DFT results

Calculations on Mo3Al [Pm-3n] (0.2 at.% excess Mo) with PBEsol + dilute-defect thermodynamics (remark: the same calculation in r2SCAN missed its lab check on diffusion in compounds) yield a sum of effective vacancy formation energy and migration energy for diffusion via Al vacancies at 300 °C of 6.21 eV, a sum of effective vacancy formation energy and migration energy for diffusion via Mo vacancies at 300 °C of 5.14 eV, an apparent diffusion activation energy at 300 °C, Al antisite–vacancy complex mechanism, formation plus migration of 8.89 eV, an apparent diffusion activation energy at 300 °C, Mo antisite–vacancy complex mechanism, formation plus migration of 5.87 eV, an E$_{a}$ = E$_{f}$ + E$_{m}$ for diffusion by the Al interstitial mechanism at 300 °C, effective value of 8.27 eV and an E$_{a}$ = E$_{f}$ + E$_{m}$ for diffusion by the Mo interstitial mechanism at 300 °C, effective value of 7.60 eV.
With RPBE + dilute-defect thermodynamics, we obtain for cubic Al$_{3}$Lu [Pm$\bar{3}$m, No. 221] (0.2 at% Al above stoichiometry) (remark: the same calculation in r2SCAN missed its lab check on diffusion in compounds) a sum of effective vacancy formation energy and migration energy for diffusion via Al vacancies at 300 °C of 2.23 eV, an apparent diffusion activation energy at 300 °C, Lu antisite–vacancy complex mechanism, formation plus migration of 5.56 eV and an E$_{a}$ = E$_{f}$ + E$_{m}$ for diffusion by the Al interstitial mechanism at 300 °C, effective value of 1.40 eV.
Calculations on Al2Ti [Cmmm] (0.2 at.% excess Ti, with the a axis shorter than b) with PBEsol + dilute-defect thermodynamics (remark: the same calculation in r2SCAN missed its lab check on diffusion in compounds) yield a Q$_{eff}$ (Al vacancy, ∥ c, 300 °C), formation plus migration of 2.42 eV, a total effective activation energy Q$_{c}$ for diffusion parallel to the c axis by the Al antisite/vacancy defect pair at 300 °C, sum of formation and migration terms of 7.11 eV, a total effective activation energy Q$_{c}$ for diffusion parallel to the c axis by the Ti antisite/vacancy defect pair at 300 °C, sum of formation and migration terms of 2.57 eV and an apparent activation energy for diffusion parallel to c by the Al interstitial mechanism at 300 °C, formation and migration energies combined of 4.34 eV.
With r2SCAN + dilute-defect thermodynamics, we obtain for tetragonal copper dialuminide [I4/mcm, No. 140] (0.2 at% Al above stoichiometry) (remark: this method missed its lab check on diffusion in compounds) a Q$_{eff}$ (Al vacancy, ∥ c, 300 °C), formation plus migration of 2.02 eV, a Q$_{eff}$ (Cu vacancy, ∥ c, 300 °C), formation plus migration of 1.26 eV, a total effective activation energy Q$_{c}$ for diffusion parallel to the c axis by the Al antisite/vacancy defect pair at 300 °C, sum of formation and migration terms of 1.27 eV, an effective activation energy for divacancy-mediated diffusion along the c axis at 300 °C (formation + migration) of 2.40 eV, an apparent activation energy for diffusion parallel to c by the Al interstitial mechanism at 300 °C, formation and migration energies combined of 2.49 eV and an apparent activation energy for diffusion parallel to c by the Cu interstitial mechanism at 300 °C, formation and migration energies combined of 2.40 eV.
With RPBE + dilute-defect thermodynamics, we obtain for hexagonal Al$_{5}$W [P6$_{3}$22, No. 182] (0.2 at% Al above stoichiometry) (remark: the same calculation in r2SCAN missed its lab check on diffusion in compounds) a Q$_{eff}$ for basal-plane diffusion via Al vacancies at 300 °C, E$_{f}$ + E$_{m}$ of 2.04 eV, an effective activation energy for diffusion in the basal plane via the Al antisite-vacancy pair at 300 °C (formation + migration) of 4.68 eV and a Q$_{eff}$ (E$_{f}$ + E$_{m}$) for diffusion via Al interstitials, ⊥ c, 300 °C of 4.33 eV.
With PBEsol + dilute-defect thermodynamics, we obtain for tetragonal Al$_{4}$Ca [I4/mmm, No. 139] (0.2 at% Ca above stoichiometry) (remark: the same calculation in r2SCAN missed its lab check on diffusion in compounds) a Q$_{eff}$ (Al vacancy, ∥ c, 300 °C), formation plus migration of 0.29 eV, a total effective activation energy Q$_{c}$ for diffusion parallel to the c axis by the Ca antisite/vacancy defect pair at 300 °C, sum of formation and migration terms of 2.22 eV and an apparent activation energy for diffusion parallel to c by the Al interstitial mechanism at 300 °C, formation and migration energies combined of 2.63 eV.
Calculations on hexagonal Zr$_{4}$Al$_{3}$ [P6/mmm, No. 191] (0.2 at% Zr above stoichiometry) with PBEsol + dilute-defect thermodynamics (remark: the same calculation in r2SCAN missed its lab check on diffusion in compounds) yield a Q$_{eff}$ for basal-plane diffusion via Al vacancies at 300 °C, E$_{f}$ + E$_{m}$ of 2.28 eV, an effective activation energy for diffusion in the basal plane via the Zr antisite-vacancy pair at 300 °C (formation + migration) of 2.34 eV and an effective activation energy for divacancy-mediated diffusion in the basal plane at 300 °C (formation + migration) of 5.37 eV.
With PBEsol + dilute-defect thermodynamics, we obtain for cubic platinum dialuminide [Fm$\bar{3}$m, No. 225] (0.2 at% Pt above stoichiometry) (remark: the same calculation in r2SCAN missed its lab check on diffusion in compounds) a sum of effective vacancy formation energy and migration energy for diffusion via Al vacancies at 300 °C of 2.96 eV, an effective activation energy for divacancy-mediated diffusion at 300 °C (formation + migration) of 4.56 eV, an E$_{a}$ = E$_{f}$ + E$_{m}$ for diffusion by the Al interstitial mechanism at 300 °C, effective value of 1.82 eV and an E$_{a}$ = E$_{f}$ + E$_{m}$ for diffusion by the Pt interstitial mechanism at 300 °C, effective value of 2.52 eV.